Simulation summary

DFT-r2SCAN gives monoclinic SnGe (space group C2/m) (remark: without LO-TO splitting) a highest zone-center phonon frequency of 263 cm-1.

rev-vdW-DF2 predicts that Ti2Au (space group I4/mcm) has a density of states within about 0.2 eV of the Fermi level of 1.424 states/eV per atom.

DFT-PBEsol gives cubic Sr₄H₃F₅ (space group P-43m) (remark: doubtful) a mean electron effective mass of 2.61 m_e.

HISS predicts that CoNiZn2 (space group P4/mmm) has a volume of 12.5 Å³/atom.

rVV10 gives cubic SrCa₃Cl₈ (space group Pm-3m) a transverse speed of sound in a polycrystal of 2.291 km/s and an elastic Debye temperature of 259.5 K.

HSE06+D3(BJ) gives orthorhombic Zr₃Ti₃Te₄ (space group Amm2) (+2% [100] uniaxial strain, lateral dimensions fixed) an energy relative to the unstrained cell of 6.202 meV/atom and a uniaxial stress, positive in tension of 4.607 GPa.

DFT-HSE06 predicts that ilmenite NiTiO₃ (-1.5% [0001] uniaxial strain) (remark: not the ground state) has a mean transverse strain of 0.343 %.

CHGNet 0.3.0 (machine-learned potential) gives BaVO2 (space group R-3m) (remark: not the ground state; without LO-TO splitting) a highest zone-center phonon frequency of 425 cm-1.